DFT results

TaVFe2Sb2 (space group Pm) by hybrid DFT (HSE06) -> calculated least direct gap 0.39 eV